At the PBEsol ΔSCF on HSE06 geometries level, a Si atom (bonded to 1 O at 1.64 Å and 3 C at 1.88 to 1.89 Å; 2.2 Å from the defect's centre; 0.3 Å into the 4H-SiC from the interface at the C face (000-1) of 4H-SiC) at interstitial C (charge 0; 2.4 Å into the 4H-SiC from the interface at the C face (000-1) of 4H-SiC) in a stack of 4H-SiC/SiO2 heterostructure formed on the polar faces (remark: atoms' shifts narrowly missed their lab check; one small model of the interface; the frozen core made Si's shifts 12% too large in test molecules) shows a shift in the silicon 2p core-electron binding energy from its mean inside the pristine 4H-SiC of 0.60 eV, a Si 2p binding energy shift due to initial-state effects, relative to the line averaged over the 4H-SiC interior before the defect is introduced of 0.33 eV and a screening contribution to the Si 2p binding-energy shift, referenced to the average peak position inside the 4H-SiC without the defect of 0.27 eV. According to r2SCAN+rVV10, HfBr4 adsorbed on TiN(111) terminated by a complete O layer on the sites of the next N layer (molecular adsorbate, areal density 1.08 nm⁻²) (remark: an idealized termination) has an adsorption-induced deformation energy of the surface of 0.00 eV, an E_def(adsorbate) of 0.00 eV, an E_int between the deformed adsorbate and surface of -0.53 eV, a ΔE_c,nl on adsorption (nonlocal dispersion term) of -0.43 eV, a zero-point energy change upon adsorption (ΔZPE) of 0.01 eV and a highest harmonic vibrational frequency of the adsorbate of 277 cm⁻¹. According to r²SCAN, trigonal barium silicide (relaxed using the r2SCAN functional) has an average Fermi velocity of 6.73 ×10⁵ m/s. According to PBEsol on HSE06 geometries, P on Si's site in HfSiO4 (space group I41/amd) (charge 0, spin 1/2, about C2 symmetry, nucleus: Si with 4 O at 1.62 to 1.63 Å, 5.5 Å from the atom with the most spin, mean of 2 alike) (remark: this charge is never the stable one; the isotropic part lacks core polarization) has a ²⁹Si Fermi contact term of -2.04 MHz and a ²⁹Si dipolar hyperfine coupling T (A∥ = a_iso + 2T) of -0.22 MHz. At the PBE0-D3(BJ)//ωB97X-D3(BJ) level, the dissociative attachment process e + CH3I → H + CH2I⁻ in the gas phase (remark: not checked against measurements) shows a 0 K thermochemical threshold energy of 3.17 eV. When V6O13 (C2/m) is measured, the formation enthalpy is -4455 kJ/mol. At the rev-vdW-DF2 level, monoclinic hexavanadium tridecaoxide (V6O13) (space group C2/m, #12) (remark: not checked against measurements; open d shells are described poorly without a U) shows a heat of formation of -2.49 eV per atom. At the r2SCAN+rVV10//PBE0-D3(BJ) level, the gas-phase reaction CH3N(CH3)CH2CH2NCH2 → CH3N(CH2)CH3 + CH2NCH2 (remark: not checked against measurements) shows a ΔH_298K of reaction of 242.5 kJ/mol. At the harmonic transition-state theory on RPBE//rev-vdW-DF2 level, the reaction Al(C2H5)2(Cp)* → Al(C2H5)2* + (Cp)* on Al-terminated Al3Ta(110) shows a log10 of the reverse reaction rate per site in s⁻¹ at unit coverages and 300 °C of 4.9 and a log10 of the probability of reaction per surface impingement from the gas at 300 °C of -9.6. At the PBEsol level, randomly distributed C interstitials in cubic molybdenum (Mo) (space group Im-3m, #229) (concentration of 3.0 per 100 host sites) shows a density of states at the Fermi level of 0.63 states/(eV atom). At the rev-vdW-DF2//r2SCAN+rVV10 level, the reaction Ru(tmm)(CO)3 → Ru(tmm)(CO)2* + CO (Ru(tmm)(CO)3 = tricarbonyl(trimethylenemethane)ruthenium) at a full inhibitor layer of HCOOH (bound by HCOOH + NH2* → CHO2* + NH3; 4.3 per nm²), less one molecule per cell, on a-Si3N4 slab terminated by NH2 (4.3 nm⁻²) and NH (4.3 nm⁻²) (A = 1.16 nm² per cell) (remark: not checked against measurements; its edge-sharing tetrahedra may be unusually reactive; one patch of a glass that a learned potential made; the separated products may be too high; the slab has a lower form) shows a reaction energy between isolated reactants and isolated products of 0.98 eV. According to B3LYP-D4/C-PCM, the first transition state for H3PO4-assisted hydrolysis of the Si–N bond in Si(CH2SiH3)(OH)2-NHSiH3 (SiCN cluster model) in aqueous solution (3 further explicit waters, etchant at 1 mol/L, associative path; at this point: Si-O forms) has a Si–N_LG distance (LG: leaving group) of 1.914 angstrom, an imaginary frequency magnitude of 76 cm⁻¹, an interatomic distance r(Si-O) for the developing bond of 2.385 angstrom and an angle between the forming bond and the leaving-group bond of 177 deg. At the ωB97M-V//ωB97X-D3(BJ) level, gaseous NHBr2 (name: dibromoamine) shows an E(cation//cation) − E(cation//neutral) of -0.72 eV and an adiabatic minus vertical energy of the anion (relaxed anion is a loose complex of fragments) of -1.64 eV. At the r2SCAN-D4//ωB97X-D3(BJ) level, dissociative electron ionisation of an isolated TiHCl molecule into TiH⁺, atomic chlorine and 2 outgoing electrons (remark: not checked against measurements) shows a 0 K thermochemical threshold energy of 11.70 eV. At the r²SCAN level, the silicon self-interstitial in tetragonal dizirconium silicide (Zr2Si) (space group I4/mcm, #140) (interstitial void site, not a split interstitial, lowest-energy configuration found) shows a ΔV_rel, 96-site supercell of 22.2 Å3. According to r2SCAN ΔSCF on HSE06 geometries, an O atom (bonded to 3 Hf at 2.08 to 2.16 Å; 4.3 Å into the amorphous HfO2 from the SiO2/HfO2 interface nearest the channel's upper face) in a stack of HfO2 on SiO2/Si(001) (remark: atoms' shifts narrowly missed their lab check; one small model of the interface; includes this model's interface dipole) has an O 1s core-level shift (CLS) from the average BE inside the amorphous SiO2 covering the channel's upper face of -1.68 eV. According to BEEF-vdW on rescaled rev-vdW-DF2 geometries, B in place of one Ti atom 4.2 Å below the Al-terminated γ-TiAl(110) surface (indices of the four-atom cell) (remark: the same calculation in rev-vdW-DF2 missed its lab check on pure metals) has a B-on-Ti defect formation energy E_f (chemical potentials: gas-phase BH3 − 3/2 H2 for B, elemental solid for Ti) of 0.92 eV. According to LC-ωPBE-D3(BJ)/SMD//B3LYP-D4, the aqueous cleavage of the Hf-O bond of Hf(OH)3-OTi(OH)3 (a cluster model of doped or mixed HfO2) by HCl (1 M pre-complexed etchant, +3 explicit H2O, new metal-ligand bond forms first) (remark: this method missed its lab check; the change with temperature is unreliable; the metal has fewer neighbors than in many solids, so may react far more easily than its film; the metal may hold too few waters; ωB97M-V's barriers on metals are below measured ones; forms with a further bridge, which can be much lower, were left out) has a base-10 logarithm of the per-bond Eyring rate in s⁻¹ at 80 °C and a pre-associated etchant concentration of 1 mol L⁻¹ of 1.1. According to ωB97M-V//r2SCAN+rVV10, tBuOH adsorbed on fluorinated α-Al2O3(0001), with 15.3 bridging F per nm² (molecular adsorbate, areal density 0.73 nm⁻²) (remark: not checked against measurements) has a binding energy to the surface (negative if bound) of -0.38 eV. At the transition-state theory on rev-vdW-DF2//r2SCAN+rVV10 level, bis(ethylcyclopentadienyl)ruthenium adsorbed on a full inhibitor layer of acetylacetone (enol) (bound by Hacac → C5H7O2* + ½ H2; 2.5 per nm²), less one molecule per cell, on bare Ru(0001) (1.57 nm² cell) (remark: not checked against measurements; with estimated vibrations) shows an activation energy of non-dissociative desorption at 250 °C (Arrhenius) of 0.81 eV, a log10 of the first-order rate constant for molecular desorption in s⁻¹ at 150 °C of 8.6, a log10 of the first-order rate constant for molecular desorption in s⁻¹ at 250 °C of 10.4 and a log10 of the first-order rate constant for molecular desorption in s⁻¹ at 350 °C of 11.7. According to PBEsol, the band of the Ge-H stretch of GeH bonded to Ge and two Si (one mode per cell) at the reacting site after the step SbH3(g) → SbH2* + H* (at the two atoms of one dimer (bare Ge and bare Ge)) on (001) face of silicon (2×1 structure, rest of the surface covered with H) (in-plane cell area of 2.4 nm²) (remark: not checked against measurements; the product may have lower forms) has an I_IR per cell (E ⊥ surface) of 17 km/mol. At the rev-vdW-DF2 level, the reaction CHOH* → CH* + OH* on Al/Co-terminated CoAl(110) shows a C-O bond length in the transition state (breaking bond) of 1.79 angstrom, an imaginary frequency of the transition state (magnitude, rigid slab) of 256 cm⁻¹, a Bader charge on the adsorbate in the transition state (net) of -0.99 e and a ZPE correction to the forward barrier of -0.04 eV. At the PBE0-D3(BJ)//ωB97X-D3(BJ) level, gaseous RhO2 (name: rhodium dioxide) (remark: not checked against measurements; the double hybrid and the other functionals disagree) shows an ionization energy without geometry relaxation of 9.96 eV, an adiabatic IP of 9.95 eV and a vertical electron detachment energy of the anion of 2.64 eV. At the LAK on r2SCAN geometries level, an O atom (bonded to 2 Ga and 1 Zn; 3.56 Å from the defect) at an O vacancy (charge +2; the missing O was bonded to 1 Ga and 2 Zn; nearest metals Ga at 2.0 Å, Ga at 3.0 Å, Zn at 3.0 Å, Zn at 3.0 Å and Ga at 3.1 Å) in amorphous InGaZnO4 generated with a cooling rate of 270 K/ps (remark: such values missed their lab check; a learned potential made the glass; includes a lasting rearrangement of the glass) shows a ¹⁷O NMR quadrupolar coupling parameter C_Q of 3.39 MHz. At the r2SCAN+rVV10 level, a 180° ferroelectric domain wall lying in the (21-30) plane of wurtzite AlN (IDB* wall with one kink per 2.5 unit cells, moving by kink propagation, -2% biaxial strain in the basal plane) shows a mean bond length d_av of Al away from the domain wall of 1.870 angstrom, an Al mean bond length (domain wall) of 1.861 angstrom and an average Al bond length at the saddle point of domain-wall motion of 1.858 angstrom. According to HSE06, polar orthorhombic (Pca21) Hf0.5Zr0.5O2 with Al on 6.25% of the cation sites and Ta on 6.25% of the cation sites (stress-free, one quasi-random Hf14Zr14Al2Ta2O64 cell, single domain, axis 1 the long one and 3 along the polarization as counted from fluorite) (remark: not checked against measurements) has a d33 of -2.3 pm/V, a d31 of -9.7 pm/V, a d32 of -1.3 pm/V, a d15 of -8.8 pm/V, a d24 of 7.5 pm/V and a substrate-clamped piezoelectric response d33,f along c of -4.43 pm/V. At the PBEsol level, rs-Zn0.67Mg0.33O doped with 4.17 cat.% Na and compensated by V_O on 2.08% of the O sites (zero pressure, one Zn30Mg16Na2O47 SQS) (remark: the same calculation in r2SCAN+rVV10 missed its lab check) shows an energy above the wurtzite phase of 37.2 meV per formula unit. At the rev-vdW-DF2 level, a layer of surface-bound NH on (131)-oriented C54-TiSi2 with silicon–titanium termination (unit cell with a < b < c) (in-plane cell area 1.11 nm²) (remark: not checked against measurements; the surface itself rearranges; at best metastable in rev-vdW-DF2; a forced packing, past saturation) shows an average formation energy per adsorbate at a coverage of 17.2 nm⁻², relative to gas-phase NH3 and H2 of -0.26 eV. According to rev-vdW-DF2//r2SCAN+rVV10, the removal of one surface atom as H2O(g) on initially clean bixbyite In2O3(111) after adsorption of 10.1 HBr/nm² (surface area of 1.78 nm² per cell) (remark: not checked against measurements; a rebuilt layer, which a real surface needn't reach; an upper bound) has an energy of removal at the most favourable site found, using surface ligands where any are needed of 1.07 eV. According to rev-vdW-DF2, the reaction NiCp(NO)* + H* → Ni(NO)* + CpH* on Al/Ni-terminated NiAl(110) (remark: this method missed its lab check; the saddle is only one stage's, and another may be higher; DFT didn't follow the whole path) has an E_a relative to separately adsorbed reactants of 2.03 eV. At the scalar-relativistic r2SCAN level, an isolated neutral As–Pb atom pair (lowest electronic state found, interaction energy divided by the bare nuclear Coulomb repulsion) (remark: not checked against measurements; lacks spin-orbit coupling, which matters here) shows a screening function of the repulsive pair potential at 1.1 Å of 0.00407, a screening function of the repulsive pair potential at 1.2 Å of 0.00283, a screening function of the repulsive pair potential at 1.3 Å of 0.00196, a screening function of the repulsive pair potential at 1.4 Å of 0.00135, a screening function of the repulsive pair potential at 1.5 Å of 0.000917 and a screening function of the repulsive pair potential at 1.6 Å of 0.000600. At the HSE06 level, the F_O defect in a-In-Ga-Zn-O with a cation ratio of In:Ga:Zn = 1:4:1 (O site, originally CN = 3 with r(O–Ga) = 1.83, 1.92, 2.15 Å) (remark: a learned potential made the glass; not checked against measurements; one site in one model) shows a (+1/-1) transition level below the conduction band of -0.39 eV. At the HSE06 level, a carbon-on-oxygen substitution neighboring a carbon-on-silicon substitution in alpha-quartz silicon(IV) oxide (charge -1, spin 1/2, about C1 symmetry, nucleus: O with 2 Si at 1.60 to 1.63 Å, 2.84 Å from the atom with the most spin) (remark: this charge is never the stable one) shows a smallest-magnitude principal value of the ¹⁷O hyperfine tensor of -10.8 MHz, a ¹⁷O principal hyperfine coupling constant (middle by magnitude) of -10.9 MHz, a largest-magnitude principal value of the ¹⁷O hyperfine tensor of -21.9 MHz and a core spin-polarisation contribution to A_iso(¹⁷O) of 2.58 MHz.